DFT results

r²SCAN predicts that ScPd6Sn2 in C2/m has an elastic stiffness C44 of 57.2 GPa, an elastic stiffness C55 of 39.0 GPa, an elastic stiffness C66 of 57.3 GPa, an elastic stiffness C15 of 18.2 GPa, an elastic stiffness C25 of 1.1 GPa and an elastic stiffness C35 of -22.6 GPa.
r²SCAN gives Sc4Ru3Cu in P4/mmm an elastic stiffness C11 of 219 GPa, an elastic stiffness C12 of 107 GPa, an elastic stiffness C13 of 87.2 GPa, an elastic stiffness C33 of 229 GPa, an elastic stiffness C44 of 51.3 GPa and an elastic stiffness C66 of 70.1 GPa.
r²SCAN+U predicts that Fe(SeO3)2 in P21/c has an elastic stiffness C46 of 6.8 GPa.
r²SCAN gives YCo2AsN in Cmcm an elastic stiffness C44 of 80.9 GPa, an elastic stiffness C55 of 102 GPa and an elastic stiffness C66 of 78.0 GPa.
r²SCAN+rVV10 predicts that Y2CuSb4 in P-4m2 has an elastic stiffness C11 of 135 GPa, an elastic stiffness C12 of 65.4 GPa, an elastic stiffness C13 of 42.8 GPa, an elastic stiffness C33 of 109 GPa, an elastic stiffness C44 of 32.1 GPa and an elastic stiffness C66 of 57.2 GPa.
r²SCAN predicts that Cr2Rh3 in I4/mmm has an elastic stiffness C11 of 389 GPa, an elastic stiffness C12 of 65.4 GPa, an elastic stiffness C13 of 150 GPa, an elastic stiffness C33 of 297 GPa, an elastic stiffness C44 of 158 GPa and an elastic stiffness C66 of 76.5 GPa.
r²SCAN+rVV10 predicts that PtIrTe6 in R-3 has an elastic stiffness C11 of 143 GPa, an elastic stiffness C12 of 44.7 GPa, an elastic stiffness C13 of 58.7 GPa, an elastic stiffness C33 of 111 GPa, an elastic stiffness C44 of 31.4 GPa and an elastic stiffness C14 of 7.4 GPa.
r²SCAN predicts that LaMg9Ag3 in C2/m has an elastic stiffness C11 of 105 GPa, an elastic stiffness C12 of 24.2 GPa, an elastic stiffness C13 of 27.1 GPa, an elastic stiffness C22 of 82.3 GPa, an elastic stiffness C23 of 42.3 GPa and an elastic stiffness C33 of 84.6 GPa.
r²SCAN predicts that Ba2Pd2Sn in C2/c has an elastic stiffness C11 of 66.7 GPa, an elastic stiffness C12 of 33.8 GPa, an elastic stiffness C13 of 38.0 GPa, an elastic stiffness C22 of 73.5 GPa, an elastic stiffness C23 of 37.7 GPa and an elastic stiffness C33 of 73.5 GPa.
r²SCAN+U predicts that NiFe2(PO4)2 in P2_1/c has an elastic stiffness C46 of -14.4 GPa.
r²SCAN predicts that SrY2O4 in Cmcm has an elastic stiffness C11 of 273 GPa, an elastic stiffness C12 of 65.9 GPa, an elastic stiffness C13 of 56.9 GPa, an elastic stiffness C22 of 229 GPa, an elastic stiffness C23 of 103 GPa and an elastic stiffness C33 of 202 GPa.
r²SCAN predicts that Sr3Ag4Ge2 in C2/m has an elastic stiffness C44 of 18.0 GPa, an elastic stiffness C55 of 20.0 GPa, an elastic stiffness C66 of 16.0 GPa, an elastic stiffness C15 of -11.0 GPa, an elastic stiffness C25 of -9.0 GPa and an elastic stiffness C35 of -9.9 GPa.
r²SCAN+rVV10 gives La3AlC3 in Pmma an elastic stiffness C44 of 32.2 GPa, an elastic stiffness C55 of 32.9 GPa and an elastic stiffness C66 of 44.5 GPa.
r²SCAN gives Ba2NbO3N in Immm an elastic stiffness C11 of 236 GPa, an elastic stiffness C12 of 70.6 GPa, an elastic stiffness C13 of 70.6 GPa, an elastic stiffness C22 of 265 GPa, an elastic stiffness C23 of 60.6 GPa and an elastic stiffness C33 of 185 GPa.
r²SCAN+rVV10 gives AgBiP2S6 in P-1 an elastic stiffness C24 of -7.0 GPa, an elastic stiffness C25 of 0.5 GPa, an elastic stiffness C26 of -4.2 GPa, an elastic stiffness C34 of -10.4 GPa, an elastic stiffness C35 of -5.2 GPa and an elastic stiffness C36 of -2.5 GPa.
r²SCAN gives Mg6Pt5Au in Cmmm an elastic stiffness C44 of 80.6 GPa, an elastic stiffness C55 of 80.7 GPa and an elastic stiffness C66 of 73.9 GPa.